First-principles data

rock-salt NiO (100)/trigonal Te (10-10) junction
functional: r2SCAN+rVV10
work of separation: 0.60 J/m²
shortest distance across: 2.71 Å
interface dipole: 0.07 eV

tetragonal VNi3 (101)/orthorhombic PdSe2 (001) junction
functional: r2SCAN+rVV10
remark: this method failed a lab check: work of separation
work of separation: 3.21 J/m²